Simulation summary

A Ga atom (with a share of the trapped electrons; neighbours O at 1.87, 1.89 and 1.92 Å; nearest metal Zn at 2.46 Å; 3.07 Å from the defect) at interstitial H (charge -1; as a hydroxyl; nearest metals Zn at 2.7 Å, In at 2.7 Å, Ga at 3.0 Å, Ga at 3.1 Å and In at 3.2 Å) in amorphous InGaZnO4 of low density (5.24 g/cm³) was studied in LAK on r²SCAN geometries (remark: such values missed their lab check; a learned potential made the glass; metals trap two of the electrons, and in HSE06 such forms are almost never as stable as charge +1; includes a lasting rearrangement of the glass; the sign means little, as η is near 1), where its C_Q (e²qQ/h) of ⁷¹Ga equals 12.5 MHz and its asymmetry parameter of the nuclear quadrupole interaction equals 0.96.